Formula  Space group  Case  Theory  Result  experimental value
monoclinic MoO2  P21/c  on the r2SCAN+U structure  RPA  atomization energy per atom 5.56 eV per atom  cohesive energy = 6.03 eV per atom (atomization enthalpy at 298 K, from measured heats, thermochemical cycle)
Tl₂S  R3, #146  -  PBE+D3  lattice parameter along the a axis 12.322 angstrom; lattice constant c 18.080 angstrom  a = 12.12, c = 18.175 Å (carlinite)
W₂YbKO₈  C2/c, #15  -  vdW-DF2  volume per atom 14 Å^3/atom  -
CoSb₃  Im3̄, #204  -  BEEF-vdW  formation energy from the elements -0.1 eV per atom  formation enthalpy = -67 kJ/mol (skutterudite)